Calculated properties

compound  case  method  remark  result
ZrO₂:(Y,Nb) in the polar Pca2₁ phase, on 6.25% and 6.25% of cation sites respectively  (001)-oriented film at 0% epitaxial strain, biaxial, one Zr₂₈Y₂Nb₂O₆₄ special quasirandom structure, uniform switching through the t-phase  r²SCAN+rVV10  not checked against measurements  energy barrier for polarization reversal 32.5 meV per formula unit; energy of the switched state referenced to the as-built state, dopants staying on the same sites -3.2 meV per formula unit; half the switched polarization along c 52.9 μC/cm2
polar orthorhombic (Pca21) HfO2  (001) film at -2% biaxial strain, lowest unconstrained path found for polarization reversal in 32 formula units  r2SCAN  not checked against measurements  energy barrier for polarization reversal 34.0 meV per formula unit